1. amorphous titanium hafnium oxide (Ti0.85Hf0.15O2): r2SCAN+rVV10 (remark: a learned potential made the glass; this method failed its lab check; its conductivities tend to be low) κ_AF(300 K) 1.09 W/m-K, thermal diffusivity α at 300 K 0.416 mm²/s
2. amorphous Si52Al35B13 oxide: r2SCAN+rVV10 (remark: a learned potential made the glass; this method failed its lab check; its conductivities tend to be low) κ_AF(300 K) 0.880 W/m-K, thermal diffusivity α at 300 K 0.485 mm²/s
3. amorphous indium tin zinc oxide (In0.41Sn0.32Zn0.27O1.525): r2SCAN+rVV10 (remark: a learned potential made the glass; this method failed its lab check; its conductivities tend to be low) κ_AF(300 K) 0.789 W/m-K, thermal diffusivity α at 300 K 0.312 mm²/s
4. a-SiC4 (3.013 g/cm3): r2SCAN+rVV10 (remark: a learned potential made the glass; this method failed its lab check; its conductivities tend to be low) κ_AF(300 K) 1.42 W/m-K, thermal diffusivity α at 300 K 0.661 mm²/s
5. a-HfLaYTiOx (Hf:La:Y:Ti = 35:25:25:15): r2SCAN+rVV10 (remark: a learned potential made the glass; this method failed its lab check; its conductivities tend to be low) κ_AF(300 K) 0.813 W/m-K, thermal diffusivity α at 300 K 0.341 mm²/s
6. a-ZnGaWOx (Zn:Ga:W = 60:20:20): r2SCAN+rVV10 (remark: a learned potential made the glass; this method failed its lab check; its conductivities tend to be low) κ_AF(300 K) 0.666 W/m-K, thermal diffusivity α at 300 K 0.265 mm²/s
7. a-HfTaAlOx (Hf:Ta:Al = 77:17:6): r2SCAN+rVV10 (remark: a learned potential made the glass; this method failed its lab check; its conductivities tend to be low) κ_AF(300 K) 0.825 W/m-K, thermal diffusivity α at 300 K 0.327 mm²/s
8. amorphous Ge40As25S35: r2SCAN+rVV10 (remark: a learned potential made the glass; this method failed its lab check; its conductivities tend to be low) κ_AF(300 K) 0.243 W/m-K, thermal diffusivity α at 300 K 0.155 mm²/s
9. a-Si-Al-Hf-O-N (cation ratio Si:Al:Hf = 40:31:29, N/(N+O) = 0.5): r2SCAN+rVV10 (remark: a learned potential made the glass; this method failed its lab check; its conductivities tend to be low) κ_AF(300 K) 0.848 W/m-K, thermal diffusivity α at 300 K 0.382 mm²/s
10. a-SnSiZnOx (Sn:Si:Zn = 52:26:22): r2SCAN+rVV10 (remark: a learned potential made the glass; this method failed its lab check; its conductivities tend to be low) κ_AF(300 K) 0.673 W/m-K, thermal diffusivity α at 300 K 0.292 mm²/s
11. a-TiNbSiAlOx (Ti:Nb:Si:Al = 38:29:17:16): r2SCAN+rVV10 (remark: a learned potential made the glass; this method failed its lab check; its conductivities tend to be low) κ_AF(300 K) 0.953 W/m-K, thermal diffusivity α at 300 K 0.424 mm²/s
12. a-Si:H (5 at.% H, 2.404 g/cm3): r2SCAN+rVV10 (remark: a learned potential made the glass; this method failed its lab check; its conductivities tend to be low) κ_AF(300 K) 0.768 W/m-K, thermal diffusivity α at 300 K 0.437 mm²/s
13. a-Al-Hf-Si-O-N (cation ratio Al:Hf:Si = 59:26:15, N/(N+O) = 0.32): r2SCAN+rVV10 (remark: a learned potential made the glass; this method failed its lab check; its conductivities tend to be low) κ_AF(300 K) 0.945 W/m-K, thermal diffusivity α at 300 K 0.401 mm²/s
14. a-HfScOx (Hf:Sc = 78:22): r2SCAN+rVV10 (remark: a learned potential made the glass; this method failed its lab check; its conductivities tend to be low) κ_AF(300 K) 0.849 W/m-K, thermal diffusivity α at 300 K 0.333 mm²/s
15. a-PbO-Bi2O3-Al2O3-SiO2 (20.3 mol% PbO, 5.2 mol% Bi2O3 and 4.9 mol% Al2O3, balance SiO2): r2SCAN+rVV10 (remark: a learned potential made the glass; this method failed its lab check; its conductivities tend to be low) κ_AF(300 K) 0.617 W/m-K, thermal diffusivity α at 300 K 0.342 mm²/s
16. a-SiMgOx (Si:Mg = 66:34): r2SCAN+rVV10 (remark: a learned potential made the glass; this method failed its lab check; its conductivities tend to be low) κ_AF(300 K) 0.986 W/m-K, thermal diffusivity α at 300 K 0.492 mm²/s
17. a-LaSrZrTiOx (La:Sr:Zr:Ti = 56:19:17:8): r2SCAN+rVV10 (remark: a learned potential made the glass; this method failed its lab check; its conductivities tend to be low) κ_AF(300 K) 0.746 W/m-K, thermal diffusivity α at 300 K 0.348 mm²/s
18. a-ZrHfLaOx (Zr:Hf:La = 52:25:23): r2SCAN+rVV10 (remark: a learned potential made the glass; this method failed its lab check; its conductivities tend to be low) κ_AF(300 K) 0.858 W/m-K, thermal diffusivity α at 300 K 0.358 mm²/s
19. a-SiAlOx (Si:Al = 58:42): r2SCAN+rVV10 (remark: a learned potential made the glass; this method failed its lab check; its conductivities tend to be low) κ_AF(300 K) 0.940 W/m-K, thermal diffusivity α at 300 K 0.514 mm²/s
20. a-SnZnWOx (Sn:Zn:W = 67:26:7): r2SCAN+rVV10 (remark: a learned potential made the glass; this method failed its lab check; its conductivities tend to be low) κ_AF(300 K) 0.750 W/m-K, thermal diffusivity α at 300 K 0.307 mm²/s
21. a-Ge–As–Te (22 at.% Ge, 38 at.% As and 40 at.% Te): r2SCAN+rVV10 (remark: a learned potential made the glass; this method failed its lab check; its conductivities tend to be low) κ_AF(300 K) 0.140 W/m-K, thermal diffusivity α at 300 K 0.107 mm²/s
22. a-C:H (22 at.% H, 2.063 g/cm3): r2SCAN+rVV10 (remark: a learned potential made the glass; this method failed its lab check; its conductivities tend to be low) κ_AF(300 K) 1.38 W/m-K, thermal diffusivity α at 300 K 0.790 mm²/s
23. a-TiWSiOx (Ti:W:Si = 67:24:9): r2SCAN+rVV10 (remark: a learned potential made the glass; this method failed its lab check; its conductivities tend to be low) κ_AF(300 K) 0.796 W/m-K, thermal diffusivity α at 300 K 0.361 mm²/s
24. amorphous tin zirconium germanium oxide (Sn0.8Zr0.14Ge0.06O2): r2SCAN+rVV10 (remark: a learned potential made the glass; this method failed its lab check; its conductivities tend to be low) κ_AF(300 K) 0.839 W/m-K, thermal diffusivity α at 300 K 0.341 mm²/s